Computed values

According to WC, PdCu4Sn (space group F-43m) has a formation enthalpy of -0.08 eV/atom.

At the BEEF-vdW level, Ir4S3OCl4 (space group P3m1) (remark: doubtful: it relaxed to a cell whose proportions differ from the given one's by over 8%) shows a formation enthalpy of -0.39 eV/atom.